Computed values

HSE06 hybrid DFT predicts that a neutral Nb-on-Ti antisite (site 1 of 3) in NbTi3O8 (Pmm2) (24-atom cell, from the pure elements) (remark: doubtful: it includes the strain energy of another functional's geometry) has a defect formation enthalpy ΔH_f of 2.5 eV.